Simulation summary

According to DFT-r2SCAN, a nearest-neighbor Sn(Hf)–F(i) pair in m-HfO2 (charge -1) has an atoms-in-molecules (AIM) charge of one hafnium atom 4.3 Å from the defect's center of 2.65 e and an atoms-in-molecules (AIM) charge of one oxygen atom 4.3 Å from the defect's center of -1.27 e.